Computed values

According to HSE, C12H8Ca2O6 (011) (P21/c) (O (out of HO) termination above H, H (out of HO) and O, from the bulk band edges) has an electron affinity χ of 2.59 eV.

At the r2SCAN with HSE06 band edges level, interstitial O in zircon-type ScAsO4 (I41/amd) (remark: further charges may be stable) shows a trap level E_t − E_v (0/-2) of 2.84 eV and a trap depth E_c − E_t (0/-2) of 3.16 eV.